First-principles data

| Formula | Symmetry | Functional | Remark | ΔE_f [eV/atom] |
|---|---|---|---|---|
| Al2MgTe4 | I422 | DFT-r2SCAN | - | -0.51 |
| GaGe4In3O14 | R-3m | r2SCAN+D3(BJ) | - | -1.86 |
| GeLiP | R3m | BEEF-vdW | - | -0.19 |
| Al2RhRu2Ti | Cmmm | r2SCAN+SOC | - | -0.93 |
| Ag2Ga2Pd3Pt | I4mm | DFT-r2SCAN | - | -0.46 |
| CrRh3 | Pm-3m | DFT-r2SCAN | - | -0.14 |
| Al2InNi3 | R-3m | PET-OMat-S (machine-learned potential) | - | -0.10 |
| Cd3S2Te2Zn | Cm | r2SCAN+D3(BJ) | doubtful: it includes the strain energy of another functional's geometry | -0.65 |